intermediate in the aqueous cleavage of the Ga-As bond of Ga(OH)2(H2O)-AsH2 (a cluster model of GaAs) by water, no further explicit waters, etchant at 1 mol/L, hydrolysis; at this point: with the bond whole and no new group other than water on the metal / B3LYP-D4/C-PCM / Ga-As distance (bond to the leaving group) 2.512 Å
first TS on the Ga–As cleavage pathway for water attack on the GaAs model cluster Ga(OH)2(H2O)-AsH2 in aqueous solution, 2 further explicit waters, in pure water, hydrolysis; at this point: H transfer / B3LYP-D4/C-PCM / Ga-As distance (bond to the leaving group) 2.445 Å / magnitude of the imaginary frequency 1095 cm-1